Calculated properties

Compound, Space group, experiment, Method, Heat of formation [eV atom⁻¹]
SnO(SO₄), "C2/c, no. 15", -, HSE, -1.42
GaAl3O6, R3, -, HSEsol, -2.95
MgSiTe3, R-3, -, r2SCAN+rVV10, -0.37
Ba5Ag6C32, P2/m, -, r²SCAN, -0.10
Mg₃B₂N₄, "Ccce, no. 68", -, HSE, -0.85
Cu₃TiO₄, "P-1, no. 2", -, r2SCAN+U, -1.62
Cs₁₅KLi₁₆Co₇O₂₈(CO₄), "P1, no. 1", -, r2SCAN+U, -1.63
niobium monocarbide, "P4/mmm, no. 123", NbC (Fm-3m): formation enthalpy -140.7 kJ/mol (298 K), r²SCAN, -0.35
V₉S₁₆, "C2/m, no. 12", -, r²SCAN, -1.08
MoGeSi, "Cmcm, no. 63", -, r²SCAN, -0.26
Ni2CoO6, Pnnm, -, r²SCAN, -0.89
Ni₆SnSb, "Pmmn, no. 59", -, r²SCAN, -0.11
RaAg₂SnS₄, "Ama2, no. 40", -, r²SCAN, -0.90
Pd5IrTe4, C2, -, r²SCAN, -0.30
Ba₇SiO₄(BO₃)₃Br, "P6₃mc, no. 186", -, r2SCAN+rVV10, -3.13
Pd5PtSb2, Pbam, -, GGA-PBEsol, -0.35
NaCaAu₂As₂, "P-6m2, no. 187", -, r²SCAN, -0.68
CsAuIn₂S₄, "P-3m1, no. 164", -, r2SCAN+rVV10, -0.81
ScGaAl2O6, P21/m, -, r²SCAN, -3.11
AlHfSbO6, P42nm, -, r²SCAN, -2.77
CaRhTe3, P21/c, -, r²SCAN, -0.93
bismuth oxide fluoride, "Pnma, no. 62", -, r2SCAN+D4, -1.98
Cs₃Ta₂As₄O₁₂Cl, "P2₁/m, no. 11", -, r2SCAN0, -2.12
Re₂Fe, "I4/mmm, no. 139", -, r²SCAN, 0.06
Sr₅Ge₂Po₂, "Cmce, no. 64", -, r²SCAN, -1.18
Zr₃Ge₄SbTe, "Amm2, no. 38", -, r²SCAN, -0.73
NiHf8C4S8, P3m1, -, GGA-PBEsol, -1.23
Cu₂PtGa, "P4/mmm, no. 123", -, r2SCAN+rVV10, -0.34
Sc₄Ti₉C₁₁, "R-3m, no. 166", -, r²SCAN, -0.86
cubic STO, "Pm-3m, no. 221", formation enthalpy -1680.7 kJ/mol (298 K), r2SCAN+U+rVV10, -3.48
ScHf₁₃As₁₄, "P6₃, no. 173", -, r²SCAN, -1.19
Ti3Ga2B4, P-6m2, -, r²SCAN, -0.82